Calculated properties

[r2SCAN on HSE06 geometries] hafnium orthosilicate (HfSiO4) (I41/amd, tetragonal), defect pair of a H interstitial defect and Ti incorporated on the Hf sublattice (H_{i}–Ti_{Hf}), charge 0, spin 1/2, about C1 symmetry, nucleus: Ti with 8 O at 2.03 to 2.33 Å, part of the defect and with the most spin (remark: transition-metal guests' couplings missed their lab check; the orbital term is left out, and may be large; in a test radical the isotropic part was over 25% off the all-electron value): dipolar hyperfine constant T for ⁴⁷Ti (A∥ = a_iso + 2T) = 17.4 MHz
[rev-vdW-DF2] (0001)-oriented hexagonal La2O3 with a hydroxylated surface (OH coverage: 10.0 nm⁻²), band of the bend of OH bonded to three La (the higher in wavenumber of 2 such; one mode per cell) at the reacting site before the step O-H* + SiMe3(NMe2) → O-SiMe3* + HNMe2, 1.2 nm² per periodic cell (remark: such values missed their lab check in r2SCAN+rVV10; one of several forms of this termination): harmonic vibrational wavenumber ν̃ = 509 cm⁻¹
[r²SCAN] zinc-blende ZnS (F-43m), Sn on Zn's site, charge 0, atom: S with 3 Zn at 2.30 to 2.32 Å and 1 Sn at 2.69 Å, 2.7 Å from the defect: ground-state q_Bader(S) = -0.97 e, Δq_Bader(S) relative to the pristine bulk = -0.03 e
[r2SCAN+rVV10] a-SiOₓ (x = 1.75, Si40O70 model), one triplet O2 molecule, at one cell's bottleneck, in a ring of 8 Si and 8 O atoms, centred 2.3 Å from the nearest atom of the undisturbed glass, closest contact O to O 2.65 Å (remark: not checked against measurements; the glass is a bond-switching model; the search can miss sites where the gas takes an electron or reacts): permeation activation energy E_P (maximum along the most favorable pathway through the glass, measured from the free gas) = 0.08 eV, E_TS − E_min for diffusion (TS: highest point of the easiest path through the glass, min: lowest-energy site) = 0.39 eV, ΔE_ZPE for the barrier to permeation = 0.04 eV
[B2GP-PLYP-D3(BJ)//ωB97X-D3(BJ)] gas-phase dissociative ionization e⁻ + CoH(iPr-amd) → Co(iPr-amd) + H⁺ + 2 e⁻, iPr-amd: N,N'-diisopropylacetamidinato (remark: not checked against measurements; spin-contaminated; an electronic state is unsure): thermochemical threshold at 0 K = 17.00 eV
[HISS + transition-state theory with r2SCAN prefactors] an O vacancy in amorphous InGaZnO4 of low density (5.24 g/cm³), mean over sites (remark: a learned potential made the glass; not checked against measurements; in r2SCAN it would probably ionise first at most sites; a larger cell would probably lower r2SCAN's barrier at most sites): log10 of the vacancy hop rate (s⁻¹), lowest-barrier hop, charge state 0, 100 °C = -10.4, log10 of the vacancy hop rate (s⁻¹), lowest-barrier hop, charge state 0, 250 °C = -3.5, log10 of the vacancy hop rate (s⁻¹), lowest-barrier hop, charge state 0, 400 °C = 0.4
[DD-PBE0] Cl on O's site in amorphous In-Zn oxide (In:Zn = 1:2) (remark: a learned potential made the glass; not checked against measurements; the sites that gave a value needn't be typical): σ(ΔE_rxn) over sites for filling V_O from ½Cl2 (q = +2 → +1, E_F = E_C) = 0.97 eV
[transition-state theory on r2SCAN+rVV10] non-crystalline As2Se3, reaction Se-Se + HF → Se-F + H-Se of one molecule with one Se-Se bond, representative 2.33 Å Se–Se bond, attacked Se with 1 Se + 1 As neighbours, leaving Se with 1 Se + 1 As at 103° to the bond (remark: not checked against measurements; a learned potential made the glass; the highest of 2 saddles; no tunnelling or back reaction): base-10 logarithm of the ZPE-inclusive rate prefactor in s⁻¹ at 900 °C = 12.6
[rev-vdW-DF2] solid Hf(C8H16NO)4 (C8H16NO has SMILES CC(C)N=C([O-])C(C)(C)C), molecular crystal, space group Cc, 2 formula units per primitive cell, hypothetical packing copied from the Zr analogue: average hafnium–oxygen bond length = 2.198 Å, average hafnium–nitrogen bond length = 2.289 Å, shortest intermolecular H···H distance = 2.19 Å, closest approach of carbon and hydrogen atoms in different molecules = 2.86 Å, shortest intermolecular C···C distance = 3.50 Å
[r²SCAN] Os2Al3 (I4/mmm, tetragonal), free-standing 3.09 nm thick (101) film, 51-layer slab, Al-terminated on both sides, outermost Al–Al interlayer spacing 0.59 Å before relaxation (remark: this method missed its lab check on elements' work functions; magnetic here, unlike the bulk, perhaps spuriously): electron work function = 3.93 eV
[r2SCAN+rVV10] In2S3 bilayer of the α-In2Se3 type, fourfold faces on the outside, going from AbBcA BaCcB to AbBcA CbAaC stacking by sliding, P_⊥ = 1 GPa, sites bottom → top, anions uppercase (remark: not checked against measurements; a layer's own planes slip at some shifts, so it may keep its form only by symmetry): lattice parameter fixed to that of the isolated monolayer = 3.868 Å, change in the electrostatic potential step (top vacuum minus bottom vacuum) = 1.2 mV, switchable 2D polarisation (half the magnitude of the change in vertical dipole per unit area) = 0.005 pC/m, maximum interlayer shear stress = 579 MPa
[r2SCAN+rVV10] free-standing porous graphene (ten atoms of two edge-sharing hexagons removed, all 8 rim atoms singly H-terminated) with one H2S molecule on it, physically adsorbed: d_min(H_mol–C_sheet) = 2.85 Å, d_min(S_mol–C_sheet) = 3.69 Å, maximum S–H bond distance in the guest molecule = 1.343 Å, maximum atomic displacement Δr_max within the membrane = 0.39 Å, total spin magnetic moment = 0.00 Bohr magnetons